| compound | space group | case | functional | remark | result |
|---|---|---|---|---|---|
| AlRuO4 | P21/c | interstitial S | r2SCAN | - | V(host + one S atom) − V(host) 16.4 Å³; change in total magnetic moment of the cell on adding one S atom 2 Bohr magnetons |
| Zr2Ti2GaC3 | P63/mmc | interstitial S | r2SCAN | with one Ga atom pushed out of its site | V(host + one S atom) − V(host) 3.8 Å³ |
| Ta₂HfN | P4/nmm | interstitial sulfur | r2SCAN | with one N atom pushed out of its site | V(host + one S atom) − V(host) 13.5 Å³ |
| Ni₇CoSi₈ | P1̄ | interstitial sulfur | r2SCAN | with one Si atom pushed out of its site | V(host + one S atom) − V(host) 20.0 Å³ |